Calculations on a Sn-on-Al substitution (SnAl) (next to 4 Al and 8 Pt) in Al3CuPt4 (space group C2/m, no. 12) (1/12 substitution) with BEEF-vdW yield a substitution energy of 2.40 eV. Calculations on a F-on-N substitution (FN) (next to 6 Mo) in CrMo2NbN4 (space group P3m1, no. 156) (1/16 substitution) with DFT (PBEsol) yield a substitution energy of 1.45 eV. With vdW-DF2, we obtain for a Bi-on-Te substitution (BiTe) (site 2 of 4) in TiHfSe2Te2 (space group P3m1, no. 156) (1/12 substitution) (remark: doubtful: it includes the strain energy of another functional's geometry) a substitution energy of 1.32 eV. Calculations on a Cl-on-O substitution (ClO) in InRuBa2O6 (space group Fm-3m, no. 225) (1/18 substitution) with DFT (PBEsol) (remark: not the ground state) yield a substitution energy of 2.05 eV.